Calculated properties

| Compound | Space group | Functional | Remark | Highest-frequency Γ mode without LO–TO splitting [cm-1] |
|---|---|---|---|---|
| C42H24N16S2 | P-1 | rVV10 | without LO-TO splitting | 3181 |
| LiLaTi2O6 | R3 | SevenNet-l3i5 (machine-learned potential) | without LO-TO splitting | 783 |